crystal & symmetry & method & result \\
\hline
LaPtCu2 & R3m & r²SCAN & colour CIELAB (L*) 78; colour CIELAB (a*) 2; colour CIELAB (b*) 4; colour CIELAB (C*) 5 \\
Ba-Au-In compound Ba$_2$AuIn$_3$ & Cm & r²SCAN & states at the Fermi level per eV per atom of its element (Ba 5d) 0.70; states at the Fermi level per eV per atom of its element (Au 5d) 0.081; states at the Fermi level per eV per atom of its element (In 5s) 0.043; states at the Fermi level per eV per atom of its element (In 5p) 0.63 \\
C6H18Cl2N18O4Zn & P3 & r2SCAN+SOC & valence spin splitting 0.00 meV; conduction spin splitting 0.00 meV \\
Mg-Pd-In compound MgPd$_2$In$_3$ & Cmcm & r²SCAN & interband ε2 (3 eV) 8.2; interband ε2 (5 eV) 5.6 \\
Zr-Pd compound Zr$_3$Pd$_7$ & C2/m & r²SCAN & states at the Fermi level 0.51 per eV per atom \\
GdY$_2$PtAu$_2$In$_3$ & Amm2 & r²SCAN & states at the Fermi level 0.41 per eV per atom \\
C15H14Cl2CuN6O2 & P-1 & r2SCAN+rVV10 & electron density of states mass 12 m_e; effective density of conduction states at 300 K 9.9e+20 per cm³; distance to the next conduction band of its spin 0.17 eV; distance to the conduction bottom of the other spin 1.53 eV; hole density of states mass 15 m_e; effective density of valence states at 300 K 1.4e+21 per cm³ \\
Mn-Ru-Al compound MnRu$_5$Al$_6$ & Immm & r²SCAN & bulk modulus 195 GPa \\